Calculated properties

YSc<sub>5</sub>AlN<sub>7</sub> in No. 160; DFT (r2SCAN); theoretical E<sub>g</sub>^dir: 1.367 eV
GeSb<sub>2</sub>Te<sub>4</sub> in No. 160, +2.25% shear deformation between [1-100] and [0001]; optB86b-vdW; energy relative to the unstrained structure: 0.752 meV/atom; tangential stress: 0.362 GPa